[GGA-PBEsol] MoYN3 (No. 15), (001) surface, 11.5 Å slab: surface energy γ = 1.47 J m⁻²
[HISS] Cu2BaSb2 (No. 129), (100) surface, 4.6 Å slab (remark: doubtful: it includes the strain energy of another functional's geometry): surface energy γ = 0.64 J m⁻²
[MACE-MPA-0 (machine-learned potential)] Bi4ScMg2Ba2 (No. 12), (001) surface, 14.4 Å slab: surface energy γ = 0.33 J m⁻²
[DFT-LDA] TiMo3 (Fm-3m), (110) surface, 6.6 Å film (remark: doubtful: it includes the strain energy of another functional's geometry): surface energy γ = 3.18 J m⁻²
[HSE] ZnO (No. 62), (001) surface, 7.8 Å slab: surface energy γ = 0.51 J m⁻²
[SevenNet-0 (machine-learned potential)] Bi2ZnO6 (No. 162), (10-11) surface, 9.7 Å slab: surface energy γ = 0.51 J m⁻²
[HISS] Ni4Pt4Co (No. 139), (100) surface, 11.9 Å slab (remark: doubtful: it includes the strain energy of another functional's geometry): surface energy γ = 1.72 J m⁻²
[TM] SrI2 (No. 61), (010) surface, 22.7 Å slab (remark: doubtful: it includes the strain energy of another functional's geometry): surface energy γ = 0.24 J m⁻²
[MACE-MPA-0 (machine-learned potential)] LuCuAs2 (P4/nmm), (100) surface, 5.7 Å film: surface energy γ = 1.08 J m⁻²
[r²SCAN] WVTi (No. 129), (100) surface, 10.8 Å slab: surface energy γ = 2.62 J m⁻²
[HSE] Au5La4Ca (No. 123), (110) surface, 10.4 Å slab (remark: doubtful: it includes the strain energy of another functional's geometry): surface energy γ = 0.72 J m⁻²
[r2SCAN+rVV10] AlGa3Sc2N6 (No. 65), (010) surface, 12.8 Å slab (remark: doubtful: it includes the strain energy of another functional's geometry): surface energy γ = 1.16 J m⁻²
[r²SCAN] Ni5Pt4 (No. 139), (100) surface, 11.7 Å slab: surface energy γ = 2.22 J m⁻²
[r2SCAN+D3(BJ)] ordered CdSe0.8Te0.2 (No. 82), (100) surface, 14.6 Å slab: surface energy γ = 0.75 J m⁻²
[HSE] B2 PdCa, (110) surface, 14.7 Å slab (remark: doubtful: it includes the strain energy of another functional's geometry): surface energy γ = 0.71 J m⁻²
[GGA-PBEsol] Ag7Cu (Cmmm), (100) surface, 11.7 Å film: surface energy γ = 1.23 J m⁻²
[HSE] KCl2 (No. 12), (010) surface, 6.5 Å slab: surface energy γ = 0.27 J m⁻²
[DFT-LDA] SnHgS (No. 156), (11-20) surface, 3.9 Å slab (remark: doubtful: it includes the strain energy of another functional's geometry): surface energy γ = 0.30 J m⁻²
[r²SCAN] ordered In0.5Ga0.5As0.5Sb0.5 (No. 8), (010) surface, 10.8 Å slab: surface energy γ = 0.48 J m⁻²
[DFT-LDA] Ru2CoAl3 (P4/nmm), (100) surface, 10.4 Å film (remark: doubtful: it includes the strain energy of another functional's geometry): surface energy γ = 2.64 J m⁻²
[r2SCAN+SOC] ZnPtSr (No. 129), (100) surface, 6.5 Å slab: surface energy γ = 0.89 J m⁻²
[r²SCAN] CsICl6 (R-3m), (11-20) surface, 5.0 Å film: surface energy γ = 0.05 J m⁻²
[GGA-PBEsol] Ge2Si2C (No. 44), (100) surface, 5.4 Å slab: surface energy γ = 1.15 J m⁻²
[GGA-PBEsol] ordered InP0.2As0.8 (No. 139), (100) surface, 6.0 Å slab: surface energy γ = 0.76 J m⁻²